DFT results

At the SCC-DFTB+LJ (tight binding) level, a neutral O interstitial in 2H graphite (C) (supercell of 36 atoms) shows a computed electronic gap between occupied and empty levels of 0.170 eV.
According to r2SCAN+rVV10, W3MoSe4Te4 in Pm has a computed electronic gap between occupied and empty levels of 0.000 eV.
At the GGA-PBEsol level, a neutral Si-on-Ge antisite (site 4 of 4) in SnSiGe2 in P1 (32-atom cell) shows a computed electronic gap between occupied and empty levels of 0.000 eV.
According to MS2, CsMo3Se3 in P63/m has a computed electronic gap between occupied and empty levels of 0.000 eV.